At the HSE12s level, the (11-20) surface of CsReCl6 in R-3 (9.3 Å film) shows a largest local spin magnetic moment μ_spin of 1.423 Bohr magnetons.